First-principles data

| compound | symmetry | method | result |
|---|---|---|---|
| Ba2Pt5Si | I4mm | r2SCAN | absorptive part of the interband relative permittivity at 3 eV 11; absorptive part of the interband relative permittivity at 5 eV 6.2 |
| Ca2AuAl | Amm2 | r2SCAN | absorptive part of the interband relative permittivity at 3 eV 4.7; absorptive part of the interband relative permittivity at 5 eV 4.2 |
| Au1 Ga3 Sr2 | P-6m2 | r2SCAN | absorptive part of the interband relative permittivity at 3 eV 5.4; absorptive part of the interband relative permittivity at 5 eV 6.0 |
| Bi1 Pd3 Sn4 Sr2 | P-4m2 | r2SCAN | absorptive part of the interband relative permittivity at 3 eV 10; absorptive part of the interband relative permittivity at 5 eV 5.9 |
| Ta1 Te2 | Pnma | r²SCAN+rVV10 | absorptive part of the interband relative permittivity at 3 eV 10; absorptive part of the interband relative permittivity at 5 eV 12 |
| Ag6 Al1 Au2 | C2/m | r2SCAN | absorptive part of the interband relative permittivity at 0.5 eV 96; absorptive part of the interband relative permittivity at 0.75 eV 40; absorptive part of the interband relative permittivity at 1 eV 25; absorptive part of the interband relative permittivity at 1.25 eV 23; absorptive part of the interband relative permittivity at 1.5 eV 14; absorptive part of the interband relative permittivity at 2 eV 8.5 |
| Ga3 Ni2 Ti3 | P-62m | r2SCAN | absorptive part of the interband relative permittivity at 3 eV 14; absorptive part of the interband relative permittivity at 5 eV 12 |
| Ir2 La3 | R-3c | r2SCAN | absorptive part of the interband relative permittivity at 3 eV 17; absorptive part of the interband relative permittivity at 5 eV 8.3 |
| CaRu2GeN | Cmcm | r2SCAN | absorptive part of the interband relative permittivity at 0.5 eV 53; absorptive part of the interband relative permittivity at 0.75 eV 35; absorptive part of the interband relative permittivity at 1 eV 23; absorptive part of the interband relative permittivity at 1.25 eV 19; absorptive part of the interband relative permittivity at 1.5 eV 21; absorptive part of the interband relative permittivity at 2 eV 25 |
| Ag1 Cu1 Pd6 | P4/mmm | r2SCAN | absorptive part of the interband relative permittivity at 3 eV 9.9; absorptive part of the interband relative permittivity at 5 eV 5.1 |
| Ni1 Sn1 Te4 | P2/m | r²SCAN+rVV10 | absorptive part of the interband relative permittivity at 0.5 eV 57; absorptive part of the interband relative permittivity at 0.75 eV 44; absorptive part of the interband relative permittivity at 1 eV 41; absorptive part of the interband relative permittivity at 1.25 eV 40; absorptive part of the interband relative permittivity at 1.5 eV 29; absorptive part of the interband relative permittivity at 2 eV 20 |
| As1 Hf1 Si1 | P4/nmm | r2SCAN | absorptive part of the interband relative permittivity at 3 eV 18; absorptive part of the interband relative permittivity at 5 eV 15 |